Computed values

With r2SCAN+rVV10//rev-vdW-DF2, we obtain for the reaction 3/4 Co(s) + N2O(g) → 1/4 Co3O4(s) + N2(g) (remark: not checked against measurements) an electronic reaction energy of -2.92 eV, a reaction free energy with each gas at 1 bar (200 °C) of -2.85 eV, a reaction free energy with each gas at 1 bar (300 °C) of -2.83 eV and a reaction free energy with each gas at 1 bar (400 °C) of -2.81 eV.
With r2SCAN+rVV10//rev-vdW-DF2, we obtain for the reaction Ti(N(CH3)2)4(g) + 2 SiH3CH3(g) → TiSi2(s) + 2 HN(CH3)2(g) + 2 CH3NCH2(g) + 2 H2(g) + 2 CH4(g) (remark: this method missed its lab check, putting depositions too far uphill) an electronic reaction energy of 1.98 eV, a reaction free energy with each gas at 1 bar (200 °C) of -1.14 eV, a reaction free energy with each gas at 1 bar (300 °C) of -1.76 eV and a reaction free energy with each gas at 1 bar (400 °C) of -2.37 eV.
Calculations on the net reaction Ni(CH2CHCH2)2(g) + 7H2(g) = Ni(s) + 6CH4(g) with optB88-vdW//rev-vdW-DF2 (remark: this method missed its lab check, putting depositions too far uphill) yield an electronic reaction energy of -7.27 eV, a reaction free energy with each gas at 1 bar (200 °C) of -5.24 eV, a reaction free energy with each gas at 1 bar (300 °C) of -5.04 eV and a reaction free energy with each gas at 1 bar (400 °C) of -4.81 eV.
With RPBE//rev-vdW-DF2, we obtain for the reaction Cu(hfac)(vtms)(g) + 1/2 HCOOH(g) → Cu(s) + Hhfac(g) + vtms(g) + 1/2 CO2(g) (Hhfac: hexafluoroacetylacetone (enol), hfac: hexafluoroacetylacetonate, vtms: vinyltrimethylsilane, SiC5H12) (remark: this method missed its lab check, putting depositions too far uphill) an electronic reaction energy of -0.17 eV, a reaction free energy with each gas at 1 bar (200 °C) of -1.04 eV, a reaction free energy with each gas at 1 bar (300 °C) of -1.21 eV and a reaction free energy with each gas at 1 bar (400 °C) of -1.38 eV.
With r2SCAN+rVV10//rev-vdW-DF2, we obtain for the reaction Ni(Me-amd)2(g) + 3 Al(CH3)3(g) → NiAl(s) + 2 Al(Me-amd)(CH3)2(g) + 5 CH3(g) (Me-amd: N,N'-dimethylacetamidinate) (remark: this method missed its lab check, putting depositions too far uphill) an electronic reaction energy of 2.67 eV, a reaction free energy with each gas at 1 bar (200 °C) of 0.50 eV, a reaction free energy with each gas at 1 bar (300 °C) of 0.13 eV and a reaction free energy with each gas at 1 bar (400 °C) of -0.25 eV.
Calculations on the reaction 4 W(s) + Zn(C2H5)2(g) → 4 WC(s) + Zn(s) + 5 H2(g) with optB88-vdW//rev-vdW-DF2 (remark: this method missed its lab check, putting depositions too far uphill) yield an electronic reaction energy of -1.36 eV, a reaction free energy with each gas at 1 bar (200 °C) of -4.20 eV, a reaction free energy with each gas at 1 bar (300 °C) of -4.58 eV and a reaction free energy with each gas at 1 bar (400 °C) of -4.96 eV.
Calculations on the reaction Sc(acac)3(g) + SiH4(g) → ScSi(s) + 9/2 C2H2(g) + 6 CO(g) + 8 H2(g) (acac: acetylacetonate) with r2SCAN+rVV10//rev-vdW-DF2 (remark: this method missed its lab check, putting depositions too far uphill) yield an electronic reaction energy of 26.69 eV, a reaction free energy with each gas at 1 bar (200 °C) of 13.17 eV, a reaction free energy with each gas at 1 bar (300 °C) of 10.80 eV and a reaction free energy with each gas at 1 bar (400 °C) of 8.42 eV.
With rev-vdW-DF2, we obtain for the reaction IrCp(CO)2(g) + 15/7 AlH(CH3)2(g) → IrAl(s) + 8/7 AlCp(g) + 2 CO(g) + 25/7 CH4(g) (remark: this method missed its lab check, putting depositions too far uphill) an electronic reaction energy of -2.84 eV, a reaction free energy with each gas at 1 bar (200 °C) of -4.34 eV, a reaction free energy with each gas at 1 bar (300 °C) of -4.67 eV and a reaction free energy with each gas at 1 bar (400 °C) of -4.98 eV.
Calculations on the reaction Ru(acac)2(CO)2(g) → Ru(s) + 6 CH2CO(g) + H2(g) (acac: acetylacetonate) with optB88-vdW//rev-vdW-DF2 (remark: this method missed its lab check, putting depositions too far uphill) yield an electronic reaction energy of 8.90 eV, a reaction free energy with each gas at 1 bar (200 °C) of 3.34 eV, a reaction free energy with each gas at 1 bar (300 °C) of 2.35 eV and a reaction free energy with each gas at 1 bar (400 °C) of 1.37 eV.
Calculations on the reaction WBr5(g) + 5/2 chd(g) → W(s) + 5/2 C6H6(g) + 5 HBr(g) (chd: 1,3-cyclohexadiene) with optB88-vdW//rev-vdW-DF2 (remark: this method missed its lab check, putting depositions too far uphill) yield an electronic reaction energy of 0.74 eV, a reaction free energy with each gas at 1 bar (200 °C) of -2.22 eV, a reaction free energy with each gas at 1 bar (300 °C) of -2.72 eV and a reaction free energy with each gas at 1 bar (400 °C) of -3.22 eV.
Calculations on the reaction Mo((CH3)3CN)2(N(CH3)2)2(g) + 2 SiH3N(CH3)2(g) → MoSi2(s) + 2 CH3C(CH2)CH3(g) + 4 CH3NCH2(g) + 6 H2(g) + N2(g) with rev-vdW-DF2 (remark: this method missed its lab check, putting depositions too far uphill) yield an electronic reaction energy of 5.13 eV, a reaction free energy with each gas at 1 bar (200 °C) of -2.56 eV, a reaction free energy with each gas at 1 bar (300 °C) of -3.90 eV and a reaction free energy with each gas at 1 bar (400 °C) of -5.26 eV.
Calculations on the reaction 1/2 [RuF5]2(g) + 7/4 Si2H6(g) → RuSi(s) + 5/2 SiH2F2(g) + 11/4 H2(g) with RPBE//rev-vdW-DF2 (remark: this method missed its lab check, putting depositions too far uphill) yield an electronic reaction energy of -10.51 eV, a reaction free energy with each gas at 1 bar (200 °C) of -12.25 eV, a reaction free energy with each gas at 1 bar (300 °C) of -12.59 eV and a reaction free energy with each gas at 1 bar (400 °C) of -12.93 eV.
With optB88-vdW//rev-vdW-DF2, we obtain for the reaction 2/3 ScSi(s) + SiH2Cl2(g) → 2/3 ScCl3(s) + 5/3 Si(s) + H2(g) (remark: not checked against measurements) an electronic reaction energy of -2.21 eV, a reaction free energy with each gas at 1 bar (200 °C) of -1.95 eV, a reaction free energy with each gas at 1 bar (300 °C) of -1.89 eV and a reaction free energy with each gas at 1 bar (400 °C) of -1.84 eV.
Calculations on the reaction Ru(CO)5(g) + Al(CH3)3(g) → RuAl(s) + 3/2 C2H6(g) + 5 CO(g) with optB88-vdW//rev-vdW-DF2 (remark: this method missed its lab check, putting depositions too far uphill) yield an electronic reaction energy of 1.28 eV, a reaction free energy with each gas at 1 bar (200 °C) of -1.47 eV, a reaction free energy with each gas at 1 bar (300 °C) of -2.01 eV and a reaction free energy with each gas at 1 bar (400 °C) of -2.53 eV.
With RPBE//rev-vdW-DF2, we obtain for the reaction Ir(acac)3(g) + 3/2 SiH4(g) → Ir(s) + 3/2 SiH3OC(CH3)(CHC(CH3)(O))(g) + 3 C2H4(g) + 3/2 CO2(g) (acac: acetylacetonate) (remark: this method missed its lab check, putting depositions too far uphill) an electronic reaction energy of -0.60 eV, a reaction free energy with each gas at 1 bar (200 °C) of -3.63 eV, a reaction free energy with each gas at 1 bar (300 °C) of -4.22 eV and a reaction free energy with each gas at 1 bar (400 °C) of -4.82 eV.
Calculations on the reaction Rh(cod)Cp(g) + 5/18 (CH3)3CNH2(g) → Rh(s) + cod(g) + 35/18 CH3CCH(g) + 5/18 HCN(g) (cod: 1,5-cyclooctadiene) with optB88-vdW//rev-vdW-DF2 (remark: this method missed its lab check, putting depositions too far uphill) yield an electronic reaction energy of 3.61 eV, a reaction free energy with each gas at 1 bar (200 °C) of 1.58 eV, a reaction free energy with each gas at 1 bar (300 °C) of 1.19 eV and a reaction free energy with each gas at 1 bar (400 °C) of 0.81 eV.
Calculations on the reaction 3 Al(C2H5)3(g) + 2 NiCp(NO)(g) → Ni2Al3(s) + 2 CH2CHCHCH2(g) + 6 C2H4(g) + 3 C2H6(g) + 2 CO(g) + 1/2 H2(g) + N2(g) with RPBE//rev-vdW-DF2 (remark: this method missed its lab check, putting depositions too far uphill) yield an electronic reaction energy of -2.84 eV, a reaction free energy with each gas at 1 bar (200 °C) of -9.62 eV, a reaction free energy with each gas at 1 bar (300 °C) of -10.91 eV and a reaction free energy with each gas at 1 bar (400 °C) of -12.18 eV.
Calculations on the reaction Hf(N(CH3)2)3Cp(g) + SiH3N(CH3)2(g) → HfSi(s) + CH3NCH2(g) + 4 C2H4(g) + 3 HCN(g) + 4 H2(g) with r2SCAN+rVV10//rev-vdW-DF2 (remark: this method missed its lab check, putting depositions too far uphill) yield an electronic reaction energy of 10.54 eV, a reaction free energy with each gas at 1 bar (200 °C) of 2.52 eV, a reaction free energy with each gas at 1 bar (300 °C) of 1.09 eV and a reaction free energy with each gas at 1 bar (400 °C) of -0.34 eV.
Calculations on the reaction Co(acac)2(g) → Co(s) + 3 C2H4(g) + 4 CO(g) + H2(g) (acac: acetylacetonate) with r2SCAN+rVV10//rev-vdW-DF2 (remark: this method missed its lab check, putting depositions too far uphill) yield an electronic reaction energy of 7.76 eV, a reaction free energy with each gas at 1 bar (200 °C) of 1.84 eV, a reaction free energy with each gas at 1 bar (300 °C) of 0.75 eV and a reaction free energy with each gas at 1 bar (400 °C) of -0.32 eV.
Calculations on the reaction Co(acac)3(g) + 2 SiH3N(CH3)2(g) → CoSi2(s) + 9/5 CH2CCCCH2(g) + 2 CH3NCH2(g) + 6 CO(g) + 109/10 H2(g) (acac: acetylacetonate) with rev-vdW-DF2 (remark: this method missed its lab check, putting depositions too far uphill) yield an electronic reaction energy of 18.19 eV, a reaction free energy with each gas at 1 bar (200 °C) of 3.58 eV, a reaction free energy with each gas at 1 bar (300 °C) of 1.08 eV and a reaction free energy with each gas at 1 bar (400 °C) of -1.44 eV.
With r2SCAN+rVV10//rev-vdW-DF2, we obtain for the reaction HfF4(g) + 4 SiH4(g) → HfSi2(s) + 2 SiF2(g) + 8 H2(g), per HfF4 consumed (remark: this method missed its lab check, putting depositions too far uphill) an electronic reaction energy of 2.77 eV, a reaction free energy with each gas at 1 bar (200 °C) of -0.22 eV, a reaction free energy with each gas at 1 bar (300 °C) of -0.78 eV and a reaction free energy with each gas at 1 bar (400 °C) of -1.36 eV.
With r2SCAN+rVV10//rev-vdW-DF2, we obtain for the reaction Ti(N(CH3)2)3Cp(g) + [AlCl3]2(g) + 3 H2(g) → TiAl(s) + AlCp(g) + 3/2 HN(CH3)2(g) + 3/2 CH3NCH2(g) + 6 HCl(g) (remark: this method missed its lab check, putting depositions too far uphill) an electronic reaction energy of 12.25 eV, a reaction free energy with each gas at 1 bar (200 °C) of 8.32 eV, a reaction free energy with each gas at 1 bar (300 °C) of 7.55 eV and a reaction free energy with each gas at 1 bar (400 °C) of 6.79 eV.
With r2SCAN+rVV10//rev-vdW-DF2, we obtain for the reaction Mo(N(CH3)2)4(g) + 5 NH3(g) → MoN(s) + 8 HCN(g) + 31/2 H2(g) (remark: this method missed its lab check, putting depositions too far uphill) an electronic reaction energy of 18.27 eV, a reaction free energy with each gas at 1 bar (200 °C) of 3.62 eV, a reaction free energy with each gas at 1 bar (300 °C) of 1.31 eV and a reaction free energy with each gas at 1 bar (400 °C) of -1.02 eV.
With rev-vdW-DF2, we obtain for the reaction Pt(MeCp)(CH3)3(g) + 9 NH3(g) → Pt(s) + 9 HCN(g) + 17 H2(g) (remark: this method missed its lab check, putting depositions too far uphill) an electronic reaction energy of 19.11 eV, a reaction free energy with each gas at 1 bar (200 °C) of 5.48 eV, a reaction free energy with each gas at 1 bar (300 °C) of 3.43 eV and a reaction free energy with each gas at 1 bar (400 °C) of 1.34 eV.
Calculations on the reaction ZrCl4(g) + 6 SiHCl3(g) → ZrSi2(s) + 4 SiCl4(g) + 6 HCl(g), per ZrCl4 consumed with r2SCAN+rVV10//rev-vdW-DF2 (remark: this method missed its lab check, putting depositions too far uphill) yield an electronic reaction energy of 5.32 eV, a reaction free energy with each gas at 1 bar (200 °C) of 3.87 eV, a reaction free energy with each gas at 1 bar (300 °C) of 3.59 eV and a reaction free energy with each gas at 1 bar (400 °C) of 3.31 eV.
With r2SCAN+rVV10//rev-vdW-DF2, we obtain for the reaction 4 TiCpCl3(g) + SiHCl3(g) + H2(g) → TiSi(s) + 3 TiCl4(g) + 10 C2H2(g) + 3 HCl(g) (remark: this method missed its lab check, putting depositions too far uphill) an electronic reaction energy of 28.39 eV, a reaction free energy with each gas at 1 bar (200 °C) of 19.54 eV, a reaction free energy with each gas at 1 bar (300 °C) of 17.91 eV and a reaction free energy with each gas at 1 bar (400 °C) of 16.28 eV.
With optB88-vdW//rev-vdW-DF2, we obtain for the reaction 67/5 CuAl(s) + Cu(P(CH3)3)Cp(g) → 8/5 Cu9Al4(s) + 3/2 Al4C3(s) + AlP(s) + 7/2 CH4(g) (remark: this method missed its lab check, putting depositions too far uphill) an electronic reaction energy of -5.94 eV, a reaction free energy with each gas at 1 bar (200 °C) of -7.33 eV, a reaction free energy with each gas at 1 bar (300 °C) of -7.56 eV and a reaction free energy with each gas at 1 bar (400 °C) of -7.79 eV.
With optB88-vdW//rev-vdW-DF2, we obtain for the reaction ZrCl4(g) + 13/6 [AlCl3]2(g) + 13/2 H2(g) → ZrAl3(s) + 4/3 AlCl3(g) + 13 HCl(g) (remark: this method missed its lab check, putting depositions too far uphill) an electronic reaction energy of 16.46 eV, a reaction free energy with each gas at 1 bar (200 °C) of 13.13 eV, a reaction free energy with each gas at 1 bar (300 °C) of 12.45 eV and a reaction free energy with each gas at 1 bar (400 °C) of 11.78 eV.